First-principles data

With HSE06-D3//r2SCAN+rVV10, we obtain for iPrOH adsorbed on hydroxylated wurtzite ZnO(0001), with 5.6 bridging OH per nm² (coverage 0.92 per nm², intact) (remark: not checked against measurements; the slab has an unscreened polarization field; at best metastable, as a reacted form is lower in r2SCAN+rVV10; a bond of the surface opens) an adsorption energy (negative if bound) of -1.32 eV. Calculations on a surface Ni atom (bonded to 6 Si, and to Ti of the adsorbate; 1.4 Å below the adsorbate-free surface's top heavy atom) beside intact adsorbed Ti(OMe)4 on bare NiSi(010), in the setting Pnma, whose b is the shortest axis (coverage 0.89 per nm²) with r2SCAN ΔSCF on r2SCAN+rVV10 geometries (remark: its lab check passed, but had no case like this; the thin slab distorts; the surface is metastable, as it has a lower form; partly dissociated, with a bond stretched by over 18%; its calibration, in a metal, may not carry over) yield a Ni 2p3/2 core-level binding energy (CLBE, Fermi-level reference, aligned to one measured peak) of 853.50 eV. With PBE0-D3(BJ) on r2SCAN+rVV10 geometries, we obtain for the reaction Si-O + NH3 → Si-NH2 + H-O of one molecule with one Si-O bond in amorphous TiSi2O6 (at the bond with the lowest transition state found) (remark: barely checked against measurements; a learned potential made the glass; probably about 0.2 eV too low, to judge by coupled cluster on molecules; the search is unsure in glasses with a metal; includes the molecule's move from another atom, where it may react more easily) a reaction barrier measured from the molecule's most stable state beside the bond of 0.99 eV. With r2SCAN+rVV10, we obtain for ZrCl4 on chlorinated α-Al2O3(0001) (5.1 nm⁻² terminal Cl, 5.1 nm⁻² bridging OH) (coverage 0.73 × 10¹⁴ cm⁻², molecular state) a Bader charge on the adsorbate (net, positive for electron loss) of -0.05 e and an adsorption-induced vacuum level shift of -0.25 eV. With r2SCAN+rVV10 on rescaled rev-vdW-DF2 geometries, we obtain for an interstitial oxygen impurity just beneath the (111) face of platinum (7 O adatoms per cell (14.8 nm⁻²), the most weakly bound one moved to its preferred subsurface site no deeper than 2.15 Å while the rest remain adsorbed) (remark: the same calculation in rev-vdW-DF2 missed its lab check on pure metals; a host atom moved far off its site; metastable, as a structure with a displaced host atom lies lower; reference state: metastable, as a structure with a displaced host atom lies over 1 eV lower) an E − E(O on surface) of -1.19 eV. With harmonic transition-state theory on optB88-vdW//rev-vdW-DF2, we obtain for the surface reaction Mo(NH3)P(ads) → MoP(ads) + NH3(ads) on Mo/N-terminated β-Mo2N(001) (remark: the same calculation in rev-vdW-DF2 missed its lab check on barriers) a log10 kf(200 °C) in s⁻¹ of 3.8, a log10 kf(300 °C) in s⁻¹ of 5.3 and a log10 kf(400 °C) in s⁻¹ of 6.4. With LDA, we obtain for Li+P co-substituted AlN in the zinc blende structure (cation site fractions: Li 12.5%, P 12.5%) (cell and ions relaxed to zero stress, single Al36Li6P6N48 SQS cell) (remark: not checked against measurements) a total energy relative to the wurtzite structure of -88.1 meV per formula unit. Calculations on a bilayer of GaSe-type GaInS2 (S-In-Ga-S from the bottom) on PtSe2 in AbC AbbA stacking (bottom-up stacking notation, uppercase anions, strained into a commensurate 1×1 cell) with rev-vdW-DF2 (remark: not checked against measurements; sensitive to the choice of valence shells) yield a van der Waals gap (distance between facing atomic planes) of 2.897 Å.